## KScSe2 in R-3m
r²SCAN+rVV10 results
formation energy: -1.9 eV per atom

## elemental bismuth(1 1 1) slab in C2/m
r²SCAN+rVV10 results
WF: 4.1 eV
expt.: Bi (R-3m): work function = 4.23 eV ((111) face)